HSE06 ΔSCF on r2SCAN+rVV10 geometries predicts that a surface Ti atom (bonded to 5 O, and to O of the adsorbate; 2.6 Å below the adsorbate-free surface's top heavy atom) beside reacted MoO2Cl2 (turned into Cl2FMoO2 (with F from the slab, on F and Ti)) on fluorinated anatase TiO2(101), with 5.2 terminal F and 5.2 bridging F per nm² (coverage 0.86 per nm²) (remark: its lab check passed, but had no case like this; its calibration, in a metal, may not carry over; other products may be lower; functionals disagree widely; less sure for a transition metal in a compound) has a Ti 2p3/2 core ionization energy (relative to the vacuum level of the surface with no adsorbate, calibrated using one experimental peak) of 465.70 eV.
r2SCAN ΔSCF on r2SCAN+rVV10 geometries predicts that a Ti atom (in Cl3Ti; bonded to 3 Cl, and to 3 O of the surface) of the adsorbed product of the step O-H* + TiCl4 → O-TiCl3* + HCl on O-terminated TiN(111) (1 ML of O on the sites of the next N layer, with H on one third of the O atoms) (areal coverage of 1.08 per square nanometer) (remark: its lab check passed, but had no case like this; an idealized termination; its calibration, in a metal, may not carry over; the product may have lower forms; less sure for a transition metal in a compound) has a Ti 2p3/2 core-level binding energy (CLBE, Fermi-level reference, aligned to one measured peak) of 456.17 eV.